First-principles data

Crystal	Symmetry	Case	Functional	Remark	Result
La2Rh3Zn	R-3m	-	r2SCAN+rVV10+SOC	-	density of states within about 0.4 eV of the Fermi level 0.445 states/eV per atom
AsSc<sub>4</sub>Se<sub>3</sub> (100) surface	I4/mmm	5.4 Å film	r2SCAN meta-GGA	-	surface energy 0.5 J/m²
Ti2Ir2Co2ZnAl	P-4m2	neutral Zn-on-Al antisite, 32-atom cell, from the pure elements	BEEF-vdW	doubtful: it includes the strain energy of another functional's geometry	formation energy 1.2 eV
Au<sub>2</sub>CuPd<sub>5</sub>	Pbam	neutral palladium-site vacancy (site 3 of 3), 32-atom cell, from the pure elements	r2SCAN meta-GGA	-	formation energy 1.2 eV
SrInBF6	P1	sheet, 1 layer	rVV10	-	computed smallest direct gap 3.452 eV
GePt<sub>4</sub>Y (001) surface	Pmma	20.5 Å film	HSE06 hybrid DFT	-	work function 3.8 eV
C<sub>2</sub>NbTa (11-20) surface	R3m	7.7 Å film	HSE06 hybrid DFT	doubtful: it includes the strain energy of another functional's geometry	surface energy 3.7 J/m²
Cu<sub>4</sub>Ni<sub>4</sub>Rh	I4/mmm	-	DFT (PBEsol)	-	density of states within about 0.2 eV of the Fermi level 1.342 states/eV per atom; spin polarisation near the Fermi level -16.66 %; largest spin moment on one atom 0.132 μB
Co<sub>2</sub>NiRh (11-20) surface	P3m1	7.7 Å film	HSE06 hybrid DFT	-	computed band gap 0.0 eV
CuGaNiRh	-	film with its surfaces parallel to the (110) planes, about 8 Å thick	DFT (PBEsol)	doubtful	density of states within about 0.2 eV of the Fermi level 0.774 states/eV per atom
Co<sub>2</sub>FeSi	Fm-3m	rhodium on the cobalt site, 1 in 16	DFT (PBEsol)	-	lattice constant a 5.573 Å; mean distance from the doped site to its 8 nearest neighbours 2.479 Å; change in volume per atom 1.255 %
AuPt	Cmmm	-	vdW-DF3-opt1	-	density of states within about 0.2 eV of the Fermi level 0.586 states/eV per atom; mean Fermi velocity 6.821 10⁵ m/s
AlBaSrZn (11-20) surface	R3m	8.9 Å film	vdW-DF3-opt2	-	work function 3.0 eV
La<sub>2</sub>MgP<sub>2</sub>	P4/mbm	-	DFT (PBEsol)	-	volume 23 Å³ per atom
InNb<sub>2</sub>Ru<sub>3</sub> (110) surface	P4/mmm	9.0 Å film	vdW-DF-cx	-	work function 4.3 eV
Mn<sub>5</sub>Nb<sub>6</sub>Ru (001) surface	Immm	19.4 Å film	HISS	-	density of states within about 0.2 eV of the Fermi level 0.352 states/eV per atom
Co<sub>2</sub>FeSe<sub>4</sub>	C2/m	-	DFT (PBEsol)	-	net magnetic moment 0.2 μB per atom
GeO	-	sheet	HISS	-	computed widest gap near the Fermi level 4.110 eV; computed gap between filled and empty levels 4.110 eV
Co<sub>3</sub>Ni<sub>6</sub>Pd	P2<sub>1</sub>/m	iron on the palladium site, 1 in 4	r2SCAN meta-GGA	-	substitution energy -0.5 eV
Au<sub>4</sub>Ba<sub>2</sub>SbSn<sub>3</sub>	C222	-	r2SCAN meta-GGA	-	density of states within about 0.4 eV of the Fermi level 0.425 states/eV per atom
CrNb<sub>3</sub> (110) surface	Fm-3m	9.0 Å film	r2SCAN meta-GGA	-	surface energy 2.3 J/m²
Ag<sub>3</sub>Cu (100) surface	P4/nmm	8.5 Å film	DFT (PBEsol)	-	surface energy 1.3 J/m²
beta′-AgCd (110) surface	-	7.0 Å film	r2SCAN meta-GGA	doubtful	density of states within about 0.2 eV of the Fermi level 0.352 states/eV per atom
Ag3Al	C2/c	(001) surface, 9.4 Å film	mBEEF	-	work function 4.6 eV
N<sub>4</sub>Ta<sub>2</sub>Zn	I4<sub>1</sub>/amd	lithium on the zinc site, 1 in 4	MACE-MPA-0 (machine-learned potential)	-	substitution energy -0.5 eV
Ca<sub>2</sub>Ge<sub>3</sub>N<sub>4</sub>SiSr<sub>2</sub>	Pm	-	DFT (PBEsol)	-	formation energy -0.7 eV per atom
Bi<sub>2</sub>PSn<sub>4</sub> (10-11) surface	R-3m	3.7 Å film	vdW-DF-cx	-	surface energy 0.6 J/m²
IrLaZn	-	film with its surfaces parallel to the (11-20) planes, about 11 Å thick	HSE06 hybrid DFT	-	computed band gap 0.0 eV
CoF<sub>12</sub>Sb<sub>2</sub>	P-1	two-dimensional crystal, 2 layers	HSE06 hybrid DFT	-	computed band gap 4.6 eV
HfPt<sub>16</sub>Zr	C2/m	-	DFT (PBEsol)	-	mean distance from Hf to its 12 nearest neighbours 2.779 Å; mean distance from Zr to its 12 nearest neighbours 2.783 Å
Ca<sub>2</sub>MgPd<sub>2</sub> (100) surface	Immm	6.5 Å film	r2SCAN meta-GGA	-	work function 3.4 eV
MgZnSe2	Pmn21	(100) surface, 8.2 Å film	HLE17	-	computed smallest direct gap 3.261 eV